Calculated properties

When Al on Hf's site next to N on O's site in monoclinic HfO2 (P21/c) (charge +2, on the O site with 3 Hf at 2.04 to 2.14 Å, atom: N with 2 O at 1.43 to 1.47 Å, 1 Al at 1.89 Å and 1 Hf at 2.43 Å, part of the defect) is calculated with r2SCAN, the N Bader charge q (ground state) is -0.33 e.

When the gas-phase reaction YCl3(AsH3) → YCl3 + AsH3 is calculated with ωB97M-V//PBE0-D3(BJ) (remark: not checked against measurements), the enthalpy of bond dissociation at 298 K is 68.4 kJ/mol, the Gibbs free energy change of the reaction at 298 K and 1 bar is 30 kJ/mol, the Gibbs free energy change of the reaction at 500 K and 1 bar is 1 kJ/mol and the Gibbs free energy change of the reaction at 700 K and 1 bar is -27 kJ/mol.

We ran rev-vdW-DF2 on r2SCAN+rVV10 geometries on the reaction Nb-O + H2O → Nb-OH + H-O of one molecule with one Nb-O bond in amorphous Nb2O5 (at one 1.86 Å bond picked for a low transition state and for a low product, with the attacked Nb bonded to 5 O, and the leaving O to 2 Nb at an angle of 110° to the bond) (remark: barely checked against measurements; a learned potential made the glass; other bonds change too; probably about 0.2 eV too low, to judge by coupled cluster on molecules; the search is unsure in glasses with a metal; the attacked bond doesn't fully break) and found that its E_a (from the molecule's lowest state next to the bond) is 0.67 eV.

We ran B2GP-PLYP-D3(BJ)//ωB97X-D3(BJ) on the gas-phase dissociative electron attachment e⁻ + La(NH2) → La + NH2⁻ (remark: not checked against measurements; spin-contaminated; an atom's spin-orbit lowering may be too small) and found that its thermochemical onset at 0 K is 3.45 eV.

We ran r2SCAN on a Zn atom (with a share of the trapped electrons; neighbours O at 1.90, 1.94 and 1.97 Å; nearest metal Zn at 3.04 Å; 2.55 Å from the defect) at an O vacancy (charge 0; the missing O was bonded to 3 In and 1 Zn; nearest metals In at 2.0 Å, In at 2.4 Å, Zn at 2.6 Å, In at 2.8 Å and Zn at 3.4 Å) in a-In-Zn-O (cation ratio In:Zn = 1:1) (remark: such values missed their lab check; a learned potential made the glass) and found that its nuclear quadrupole coupling constant C_Q of ⁶⁷Zn is 44.7 MHz and its quadrupole asymmetry parameter η is 0.33.

We ran HSE06 (partly with r2SCAN force constants) + T-matrix and Boltzmann transport on a substitutional P impurity at the Al site in corundum (aluminum oxide) (charge state -2, off-center P, free-carrier scattering neglected, defect concentration 1×10²⁰ cm⁻³, 300 K, RTA) (remark: the same calculation in r2SCAN missed its lab check on dopants that give free carriers; the defect's scattering is probably a little low) and found that its phonon frequency at 50% cumulative lattice thermal conductivity is 3.9 THz and its phonon mean free path (MFP) at which cumulative κ reaches 50% of the total is 48 nm.

When the reaction SiMe2(C2H4CF3)(NMe2) → C7H15F3NSi* + H* (by C-H scission; SiMe2(C2H4CF3)(NMe2) = (dimethylamino)dimethyl(3,3,3-trifluoropropyl)silane) on clean (110) facet of Mo (1.12 nm² supercell) is calculated with rev-vdW-DF2//r2SCAN+rVV10 (remark: not checked against measurements), the reaction energy from the separated reactants to the adsorbed products is -2.00 eV.

We ran scalar-relativistic r2SCAN on an isolated Sc⁰–Ru⁰ atom pair (lowest-energy state found, zero impact parameter, as a function of c.m. collision energy) (remark: not checked against measurements) and found that its distance of closest approach r_0 at E = 1000 eV is 0.582 Å and its distance of closest approach r_0 at E = 3000 eV is 0.3998 Å.

When a free-standing (111) film of 4 cation layers cut from cubic (Fm-3m) ZrO2 (bare, held to its symmetry) is calculated with LDA on r2SCAN+rVV10 geometries (remark: not checked against measurements), the parent-crystal ΔE vs. bulk monoclinic (P21/c) is 94.9 meV per cation.

When an extra C atom in amorphous TiSi (mean over cells) is calculated with r2SCAN on a learned potential's geometries (remark: a learned potential made the glass), the mean hop length along the easiest endless path is 1.3 Å.

We ran PBEsol on random substitution of silicon by boron in molybdenum disilicide (I4/mmm) (c = 5.8/100 per lattice site, or 9% relative to Si sites only) and found that its atomic RMSD from ideal lattice sites is 0.07 Å and its largest principal strain against the perfect crystal at equal volume (in any cell, uncertain by up to 2 points) is 0.7 %.

We ran B2GP-PLYP-D3(BJ)//ωB97X-D3(BJ) on the gas-phase dissociative ionization e⁻ + IrH(PF3)4 → Ir(PF3)4 + H⁺ + 2 e⁻ (remark: not checked against measurements) and found that its thermochemical onset at 0 K is 17.10 eV.